First-principles data

Formula, System, Theory, Remark, Mean ICOHP for S-Cu pairs where the added S binds to 4 Cu [eV], Average covalent bond order ICOBI between S and Cu for newly added S bonded to 4 Cu
"copper (110) surface, bare before adsorption, with 16.7 × 10¹⁴ S atoms/cm² adsorbed", surface unit cell of 0.72 nm², r2SCAN+rVV10, "a rebuilt layer, which a real surface needn't reach; from a provisional projection", -2.26, 0.34